Q: What does rev-vdW-DF2 give for the reaction CH3CHO* → CH3CO* + H* on Ru(10-15) (remark: this method missed its lab check)?
A: The ETS − EIS, with the adsorbed reactant as initial state is 0.15 eV and the transition-state energy relative to the gas-phase reactant is -1.62 eV.

Task: estimate the r2SCAN+rVV10//rev-vdW-DF2 result for the dissociation of adsorbed MoOCl4 into adsorbed MoCl4 and O on NH-precovered Mo(110) (5.3 NH per nm²) (1.12 nm² cell) (remark: the same calculation in rev-vdW-DF2 missed its lab check on clean surfaces' barriers; the layer rearranges into a higher form than its reference, and a lower one may exist; a pose with a barely broken bond is lower; an adsorbed state may be short-lived; it may split as it lands).
Answer: ETS − EIS, with the adsorbed reactant as initial state 0.10 eV

Task: estimate the RPBE//rev-vdW-DF2 result for the reaction Al(N(CH3)3)* → Al* + N(CH3)3* on Rh(111) precovered with 11.9 AlF per nm² (1.01 nm² cell) (remark: the layer rearranges into a higher form than its reference, and a lower one may exist; the search may have missed a lower arrangement of the layer; only an estimate, as no saddle converged; the top lies below the separated reactants or products).
Answer: ETS − EIS, with the adsorbed reactant as initial state -0.15 eV and reverse reaction barrier with respect to separately adsorbed products 0.18 eV